First-principles data

Within transition-state theory on r2SCAN+rVV10, the reaction [C4H11O2Si]* + Ru(tmm)(CO)3 → [C4H11O2Si]Ru(tmm)(CO)2* + CO (Ru(tmm)(CO)3 = tricarbonyl(trimethylenemethane)ruthenium) at a full inhibitor layer of butyltrihydroxysilane (bound by Si(nBu)(OH)3 + H* → SiC4H11O2* + H2O; 2.8 per nm²) on amorphous SiO2 with 4.1 OH per nm² (1.45 nm² cell, gas at 10 Pa) (remark: not checked against measurements; one patch of a glass that a learned potential made; the separated products may be too high; the slab has a lower form; with estimated vibrations) is found to have an Arrhenius-form activation energy for release of the gaseous product from the surface at 250 °C of 0.26 eV, a log10 of the pre-exponential of the product desorption step in s⁻¹ at 250 °C of 15.1 and a lg(k_des/s⁻¹) for gaseous product desorption, T = 250 °C of 12.6.